Q: What does PBEsol give for the band of the Ge-H stretch of GeH bonded to Ge and two Si (2 modes per cell) at the reacting site before the step BH3(g) + H* → BH2* + H2(g) (at a surface Ge atom next to Ge) on H/Si(001)-(2×1) (lateral cell size 2.4 nm²) (remark: not checked against measurements)?
A: The infrared intensity per cell for polarization perpendicular to the surface is 43 km/mol.

Task: estimate the PBEsol result for the band of the Si-O stretch of OH bonded to Si (mixed with the motion of the slab's own bonds; the higher in wavenumber of 2 such; one mode per cell) at the reacting site after the step O-SiH3* + H2O → O-SiH2(OH)* + H2 (earlier: SiH3(NiPr2) binds at O-H and loses NiPr2 as HNiPr2) on alpha-cristobalite SiO₂ (101) surface carrying 4.9 × 10¹⁴ single silanols/cm² (lateral cell size 1.6 nm²) (remark: not checked against measurements; the product may have lower forms).
Answer: infrared intensity per cell for polarization perpendicular to the surface 61 km/mol

Q: What does PBEsol give for the band of the antisymmetric C-H stretch of CH3 bonded to N (the lower in wavenumber of 2 such; 9 modes per cell) at the reacting site after the step Si-H* + Hf(NMe2)4 → Si-Hf(NMe2)3* + HNMe2 on H-terminated Si₀.₅Ge₀.₅(100)-(2×1) (one H per dimer atom) (lateral cell size 1.2 nm²) (remark: not checked against measurements; one random arrangement of the alloy; the product may have lower forms)?
A: The infrared intensity per cell for polarization perpendicular to the surface is 100 km/mol.

Task: estimate the rev-vdW-DF2 result for the band of the skeletal bend at C bonded to three C and Hf (mixed with the skeletal bend at CH bonded to two C and Hf; one mode per cell) at the reacting site after the step O-H* + Hf(MeCp)2Me(OMe) → O-Hf(MeCp)2(OMe)* + CH4 on hydroxylated α-Al₂O₃(0001) with a bridging OH density of 15.3 nm⁻² (lateral cell size 1.4 nm²) (remark: not checked against measurements; the product may have lower forms).
Answer: infrared intensity per cell for polarization perpendicular to the surface 0.7 km/mol

Task: estimate the rev-vdW-DF2 result for the band of the torsion of CH3 bonded to N (4 modes per cell) at the reacting site after the step Ge-H* + Hf(NEtMe)4 → Ge-Hf(NEtMe)3* + HNEtMe on H/Ge(100)-(2×1) at 1 ML coverage (one H on each dimerized Ge) (lateral cell size 1.3 nm²) (remark: not checked against measurements; the product may have lower forms).
Answer: infrared intensity per cell for polarization perpendicular to the surface 4.9 km/mol

Task: estimate the PBEsol result for the band of the N-H stretch of hydrogen-bonded NH2 bonded to two Si (the higher in wavenumber of 2 such; one mode per cell) at the reacting site after the step N-H* + MoF6 → N-MoF5* + HF on β-Si₃N₄(0001) with NH₂ and NH coverages of 6.0 and 6.0 nm⁻² (lateral cell size 1.5 nm²) (remark: not checked against measurements; the product may have lower forms).
Answer: infrared intensity per cell for polarization perpendicular to the surface 180 km/mol